bare Ru(0001), HfCl4 adsorbed on a full inhibitor layer of benzotriazole (bound by benzotriazole → C6H5N3*; 1.9 per nm²), 1.57 nm² cell | r²SCAN+rVV10 | shortest distance from the molecule's Cl to the surface's Ru 2.47 Å | shortest distance from the molecule's Hf to the surface's Ru 2.94 Å | shortest distance from the molecule's Hf to an inhibitor's N 2.05 Å | height of the precursor's Hf above the undisturbed layer's top heavy atom -0.8 Å | net Bader charge of the adsorbed molecule -0.24 e
an O vacancy holding two H in amorphous Ga-Zn oxide (Ga:Zn = 1:1), mean over sites | DFT-r2SCAN (remark: a learned potential made the glass; not checked against measurements; the RPA puts such levels lower in energy) | transition level below conduction band (+2/0) -0.20 eV | transition level below conduction band (+2/0, after any downhill hop at each charge) -0.10 eV
the intermediate in the aqueous cleavage of the Si-Si bond of Si(SiH3)F2-SiH3 (a cluster model of silicon) by HF, 4 further explicit waters, etchant at 1 mol/L, associative path; at this point: adduct | B3LYP-D4/C-PCM | Si-Si distance (bond to the leaving group) 2.352 Å
β-silicon nitride (P63/m), substitutional phosphorus on the nitrogen site, 1E20/cm³ uncharged P substituting for 6h N, relaxed off-site, 300 K, relaxation-time approx. | PBEsol (partly with r²SCAN force constants) + T-matrix and Boltzmann transport (remark: the same calculation in r2SCAN missed its lab check; may not be converged in the phonon mesh; this method makes the pure crystal's conductivity far too high) | phonon frequency (below which 50% of the heat is carried) 3.3 THz | phonon mean free path (below which 50% of the heat is carried) 280 nm
rock salt AlN with Sc on 41.7% of the cation sites, stress-free, one quasi-random Al28Sc20N48 cell | DFT-r2SCAN (remark: the same calculation in r2SCAN+rVV10 missed its lab check) | energy relative to the wurtzite phase 14.7 meV per formula unit
tetragonal (P42/nmc) Hf0.5Zr0.5O2 with Y on 6.25% of the cation sites, Gd on 6.25% of the cation sites and compensating vacancies on 3.12% of the O sites, stress-free, one quasi-random Hf14Zr14Y2Gd2O62 cell | DFT-r2SCAN (remark: the same calculation in r2SCAN+rVV10 missed its lab check; the tetragonal cell is distorted, and is tetragonal only on average; nearer to cubic than to tetragonal) | energy relative to the polar Pca21 phase -19.4 meV per formula unit
a Ga dangling bond (backed by two As and one O) with added OH near the interface of Al2O3 on cation-terminated In0.5Ga0.5As(001), 0.4 Å into the In0.5Ga0.5As from interface 1, the upper cation-terminated (001) face of In0.5Ga0.5As against Al2O3 | DFT-HSE06 (remark: one site in one model; the site was built around H, so may be tight; a lower structure may be missing; not checked against measurements) | binding energy (positive if bound) relative to a free OH radical (charge 0 before and after) 4.07 eV | binding energy (positive if bound) relative to a free OH radical (Fermi level at the VBM of In0.5Ga0.5As) 3.22 eV | binding energy (positive if bound) relative to a free OH radical (Fermi level at mid-gap of In0.5Ga0.5As) 3.48 eV | binding energy (positive if bound) relative to a free OH radical (Fermi level at the CBM of In0.5Ga0.5As) 3.74 eV
reaction of adsorbed SiI with adsorbed H to give adsorbed HI and adsorbed Si on the Si-terminated (111) surface of CoSi2 | rev-vdW-DF2 (remark: not checked against measurements) | reaction energy (each species adsorbed separately) 1.32 eV
α-cristobalite SiO2(101) surface with 2.4 trimethylsiloxy groups/nm² and 2.4 OH/nm², etch step (*O)Si(CH3)3 + SF4(g) → (*O)SiF(CH3)2 + CH3(SF3)(g) (SF4 replacing CH3), 1.63 nm² slab cell | r²SCAN+rVV10 | length of the new Si-F bond in the product 1.60 Å
P2O5-SiO2 glass with an atomic ratio Si:P of 8:1 (model composition Si32P4O74), reaction Si-O + HCl → Si-Cl + H-O of one molecule with one Si-O bond, site selected as typical, Si–O distance 1.63 Å, first shell of 4 O for the attacked Si and 2 Si for the leaving O, Si–O–Si = 156° | PBE0-D3(BJ) on r²SCAN+rVV10 geometries (remark: the glass is a bond-switching model) | calculated gap of the cell at Γ (before the molecule comes) 7.85 eV | calculated gap of the cell at Γ (with the molecule beside it, before it reacts) 7.85 eV | calculated gap of the cell at Γ (in the product) 7.83 eV
gaseous ZnO, name: zinc monoxide | ωB97X-D3(BJ) (remark: the neutral has a lower form) | Zn-O distance 1.853 Å
hydroxylated (0001) surface of α-Al2O3 at a bridging OH coverage of 15.3 nm⁻², band of the O-H stretch of hydrogen-bonded OH bonded to two Al (the highest in wavenumber of 3 such; one mode per cell) at the reacting site after the step O-H* + MoF6 → O-MoF5* + HF, 1.4 nm² per periodic cell | DFT-PBEsol (remark: the product may have lower forms) | mean length of the stretching bonds 0.971 Å
hydroxylated β-Ga2O3(010), with 5.8 terminal OH and 5.8 bridging OH per nm², surface Ga atom (bonded to 4 O, and to S of the adsorbate; 1.9 Å below the adsorbate-free surface's top heavy atom) beside the adsorbed product of the step OH* + EtSH → SEt* + H2O, coverage 0.73 per nm² | HSE06 ΔSCF on r²SCAN+rVV10 geometries (remark: its lab check passed, but had no case like this; the product may have lower forms) | core-level Ga 2p3/2 binding-energy shift (relative to the substrate's own line) -0.01 eV
bare RuAl(110), surface Al atom (bonded to 6 Ru and 3 Al, and to Ti of the adsorbate; 0.2 Å below the adsorbate-free surface's top heavy atom; one of 2 alike) beside intact adsorbed TiI4, coverage 1.00 per nm² | RPBE ΔSCF on r²SCAN+rVV10 geometries (remark: its lab check passed, but had no case like this; partly dissociated, with a bond stretched by over 18%; at best metastable, as a reacted form is lower) | core-level Al 2p3/2 binding-energy shift (relative to the substrate's own line) -0.07 eV
non-crystalline In–Ga–Zn oxide with [In]:[Ga]:[Zn] = 1:3:6, Ga atom (bonded to 4 O; 3.58 Å from the defect) at interstitial H (charge -1; as a hydroxyl; nearest metals Zn at 2.5 Å, Ga at 2.5 Å, In at 2.6 Å, Zn at 2.6 Å and Zn at 2.9 Å) | LAK on r²SCAN geometries (remark: such values missed their lab check; a learned potential made the glass; metals trap two of the electrons, and in HSE06 such forms are almost never as stable as charge +1; includes a lasting rearrangement of the glass) | quadrupole coupling C_Q of ⁷¹Ga -11.5 MHz
hydrogen-terminated Si(001)-2×1 surface, reaction GeH4(g) + H* → GeH3* + H2(g) (exchange with a surface group; the molecule's Ge atom gives one of its own H atoms to the leaving group, and takes the surface's) at a surface Ge atom next to Ge, in-plane supercell area 2.36 nm² | r²SCAN+rVV10 | zero-point correction to the activation barrier (from the adsorbed state) -0.12 eV | zero-point correction to the transition-state energy (relative to the separated reactants) -0.09 eV | zero-point correction to the adsorption energy before reaction 0.03 eV | zero-point correction to the reaction energy (from the separated reactants to the separated products) -0.10 eV
interstitial chlorine in amorphous indium zinc oxide (In:Zn = 1:5), site where the -1 charge state is a chloride anion, Cl coordinated to three Zn atoms at 2.35, 2.52 and 2.61 Å, EF at the conduction band edge, with respect to 1/2 Cl2 | DFT-HSE06 (remark: a learned potential made the glass; not checked against measurements; one site in one model) | formation energy (charge -1) -0.54 eV
SiGe (F-43m) with P on 0.926% of the Ge sites (2.2×10²⁰ cm⁻³), ordered alloy, periodic array of neutral dopants, at the undoped r2SCAN lattice, no spin-orbit coupling | TASK on r²SCAN geometries (remark: not checked against measurements) | band velocity relative to the undoped band's (corrected for the array's band folding, at the Fermi surface) 0.98 | spectral weight kept by the unfolded band (at the Fermi surface) 94 % | share of the band on P (at the Fermi surface) 2.4 % | share of the band on the replaced atom before doping (at the Fermi surface) 0.5 %
WOCl3 adsorbed on the Si-terminated (112) surface of tetragonal WSi2 | RPBE//rev-vdW-DF2 (remark: the same calculation in rev-vdW-DF2 missed its lab check on binding energies; the surface itself rearranges; some starts fell apart, so it may be short-lived) | harmonic free energy of adsorption at 10 Pa (200 °C) 0.19 eV | harmonic free energy of adsorption at 10 Pa (300 °C) 0.51 eV | harmonic free energy of adsorption at 10 Pa (400 °C) 0.82 eV
zinc-blende boron phosphide (F-43m), substitutional chromium on the boron site, neutral charge state, spin moment 3 μB, defect density 1×10²⁰ cm⁻³ | HSE06 (partly with r²SCAN force constants) + T-matrix and Boltzmann transport (remark: the same calculation in r2SCAN missed its lab check; leaves out scattering by the defect's spin or reorientation; rough, as its electronic state depends on the k-points; rough, as an atom is too loosely held to be harmonic) | lattice thermal conductivity at 300 K (with only the defect's mass change) 233 W/(m K) | lattice thermal conductivity at 300 K (with only the defect's force-constant change) 89.9 W/(m K)
the aqueous reaction HF + SiH(OH)(SiH3)(OSiH3) → SiF(OH)(SiH3)(OSiH3) + H2, undissociated molecules at 1 mol/L in pure water, no explicit solvent | ωB97M-V/C-PCM//B3LYP-D4 (remark: checked against only a few measurements) | Gibbs energy of reaction at 25 °C -132.3 kJ/mol
Al on the Si site at the (110) twin boundary in MnP-type NiSi, 2.94 solute atoms/nm² | LAK + Landauer transport (remark: the same calculation in r2SCAN missed its lab check on pure metals' clean boundaries; may not be converged) | specific resistance added to the clean boundary's 0.11 fΩ m² | specific resistance 1.30 fΩ m² | mean electron reflection probability 43.8 % | Landauer conductance per area 0.3367 ×10¹⁵ S/m²
monoclinic hafnia, substitutional strontium on the hafnium site adjacent to substitutional silicon on the hafnium site, charge -2, C1 symmetry, local vibrational mode: the 3rd highest of 3 | HSE06 at r²SCAN's lattice (remark: its lab check passed, but had no case like this; may lie within the host's longitudinal optical band) | harmonic wavenumber 844 cm-1
W(110) (clean surface), butylphosphonic acid adsorbed, in-plane cell area 1.13 nm² | transition-state theory on r²SCAN+rVV10 | Arrhenius activation energy of molecular desorption (250 °C) 1.98 eV | log10 of the prefactor of molecular desorption in s⁻¹ (250 °C) 19.5 | log10 of the rate constant of molecular desorption in s⁻¹ (150 °C) -4.1 | log10 of the rate constant of molecular desorption in s⁻¹ (250 °C) 0.4 | log10 of the rate constant of molecular desorption in s⁻¹ (350 °C) 3.4 | log10 of the rate constant of molecular desorption in s⁻¹ (450 °C) 5.6
InGaZnO4 with an amorphous structure, In atom (bonded to 5 O; 3.42 Å from the defect) at interstitial H (charge -1; as H on metal; nearest metals Zn at 1.7 Å, In at 2.1 Å, Zn at 2.9 Å, Ga at 3.0 Å and In at 3.2 Å) | DFT-r2SCAN (remark: not checked against measurements; a learned potential made the glass; usually not the lowest form at this charge; includes a lasting rearrangement of the glass; without the cell's charged background, about 0.2 eV higher per unit of positive charge; with the core hole its sign may differ) | initial-state In 1s binding-energy shift (relative to its element's mean in the defect-free film) -0.18 eV | initial-state In 1s binding-energy shift (relative to the same atom without the defect) -0.01 eV
gas-phase reaction TiCp(OMe)3 + NH3 → Ti(NH2)(OMe)3 + CpH | ωB97M(2)//PBE0-D3(BJ) (remark: not checked against measurements) | reaction enthalpy at 298 K 76.2 kJ/mol
the reaction Rh(EtCp)(CO)2(g) + 5/4 O2(g) → Rh(s) + cyclo[C(CHCH3)CHCHCHCH](g) + 2 CO2(g) + 1/2 H2O(g) | optB88-vdW//rev-vdW-DF2 (remark: this method missed its lab check, putting depositions too far uphill) | electronic reaction energy -5.05 eV | reaction free energy with each gas at 1 bar (200 °C) -5.80 eV | reaction free energy with each gas at 1 bar (300 °C) -5.95 eV | reaction free energy with each gas at 1 bar (400 °C) -6.10 eV
InN (indium(III) nitride), V_N, q = +3, without phonon-carrier scattering, orientational average | PBEsol (partly with r²SCAN force constants) + T-matrix and Boltzmann transport (remark: the same calculation in r2SCAN missed its lab check on dopants that give free carriers; the defect's scattering is probably a little low; the host's gap nearly or wholly closes in this functional; a lower structure may have been missed; this charge state may not be the stable one) | lattice thermal conductivity at 300 K (1e17 defects/cm³) 111 W/(m K) | lattice thermal conductivity at 300 K (1e18 defects/cm³) 107 W/(m K) | lattice thermal conductivity at 300 K (1e19 defects/cm³) 83.4 W/(m K) | lattice thermal conductivity at 300 K (1e20 defects/cm³) 38.0 W/(m K) | lattice thermal conductivity at 300 K (1e21 defects/cm³) 11.4 W/(m K)
reaction Mo(PhEt)* + O* → Mo(cyclo[C(CHCH3)CHCHCHCHCH])* + OH* on Mo(110), PhEt: ethylbenzene | harmonic transition-state theory on rev-vdW-DF2 (remark: this method missed its lab check on barriers) | log10 of the forward rate constant in s⁻¹ (200 °C, per site at unit coverages) 1.1 | log10 of the forward rate constant in s⁻¹ (300 °C, per site at unit coverages) 3.2 | log10 of the forward rate constant in s⁻¹ (400 °C, per site at unit coverages) 4.6 | log10 of the backward rate constant in s⁻¹ (300 °C, per site at unit coverages) 8.5
non-crystalline In–Ga–Zn oxide with [In]:[Ga]:[Zn] = 2:1:2, H atom (neighbours Zn at 1.66 Å (which has 4 O); nearest O at 2.66 and 2.68 Å) with the most spin in its sphere at interstitial H (charge 0; as H on metal; nearest metals Zn at 1.7 Å, Ga at 3.0 Å, Zn at 3.4 Å, In at 3.4 Å and In at 3.5 Å) | HSE06 on r²SCAN geometries (remark: a learned potential made the glass; the structure isn't a minimum in HSE06; this form is never the stable one in HSE06) | net s spin on the atom (in its PAW sphere) 0.277 electrons
monoclinic As2Se3 (arsenic selenide) (C2/m), substitutional antimony on the arsenic site, at the 4i position with 3 Se nearest neighbours at 2.47 Å on average | DD-RSH-CAM | distance from the Sb atom to its nearest neighbour, Se (charge 0) 2.59 Å | displacement of the Sb atom from the lattice site (charge 0) 0.21 Å
a vacancy of Se in free-standing monolayer SnSe (puckered) | r²SCAN+rVV10 with spin–orbit coupling (remark: one charge is never the lowest in HSE06 (negative U); such values missed their lab check) | transition level above valence band (0/-1) 1.04 eV | transition level below conduction band (0/-1) 0.27 eV | transition level relative to the vacuum level (0/-1) -3.61 eV